{"formula": "orthorhombic Sr2PtCuP2", "sg": "#38", "xc": "r²SCAN", "highest zone-centre vibration of the computed cell [cm⁻¹]": 331.0}
{"formula": "tetragonal Sn13C", "sg": "#119", "xc": "HSE", "calculated band gap [eV]": 0.00}
{"formula": "rhombohedral Na2PbSnCl6", "sg": "#146", "xc": "GGA-PBEsol", "lowest optical phonon at the zone centre (negative if imaginary) [cm⁻¹]": 52.66, "mean electronic relative permittivity": 3.775, "long-wavelength refractive index (mean over directions)": 1.943, "birefringence (extraordinary less ordinary index)": 0.000}
{"formula": "trigonal TiNbNi2Zn2", "sg": "#164", "case": "under 5 GPa", "xc": "PET-OMAD-S (machine-learned potential)", "remark": "without LO-TO splitting", "highest zone-center phonon [cm-1]": 336}
{"formula": "cubic CoGe2", "sg": "#225", "xc": "GGA-PBEsol", "volume [Å³/atom]": 14.5}
{"formula": "trigonal In2Ga6Se7S", "sg": "#156", "case": "-0.5% (0001) biaxial strain", "xc": "HSE06+D3(BJ)", "calculated band gap [eV]": 1.68}
{"formula": "hexagonal ScZrCu4Ga2", "sg": "#187", "xc": "GGA-PBEsol", "lowest optical phonon at the zone centre (negative if imaginary) [cm⁻¹]": 88.69, "resistivity from phonons at 300 K (in the basal plane) [μΩ cm]": 19.06, "resistivity from phonons at 300 K (along c) [μΩ cm]": 43.81, "electron-phonon coupling constant λ": 0.313, "electrons' mean free path at 300 K [nm]": 7.305}
{"formula": "hexagonal CaP", "sg": "#187", "xc": "PET-OMat-S (machine-learned potential)", "volume [Å³/atom]": 24.4}
{"formula": "trigonal Hf2NbC3", "sg": "#164", "case": "uniaxial strain ε = +0.8% along [0001]", "xc": "GGA-PBEsol", "lowest optical phonon at the zone centre (negative if imaginary) [cm⁻¹]": 119.3}
{"formula": "Sc3RuAl3Sn2", "sg": "P-62m", "xc": "OFR2", "remark": "doubtful: it includes the strain energy of another functional's geometry", "formation energy [eV/atom]": -0.66}
{"formula": "Ru2Ir", "sg": "P-6m2", "xc": "HSE", "density of states within about 0.2 eV of the Fermi level [states/eV per atom]": 0.622}
{"formula": "rhombohedral ordered In0.5Ga0.5S", "sg": "#160", "case": "-3% (0001) biaxial strain", "xc": "r²SCAN+D3(BJ)", "lattice constant a [Å]": 3.601, "lattice constant c [Å]": 24.39, "density [g/cm³]": 4.523, "mean distance to the nearest neighbour [Å]": 2.399, "shortest distance from Ga to its first shell of neighbours [Å]": 2.332, "longest distance from Ga to its first shell of neighbours [Å]": 2.612}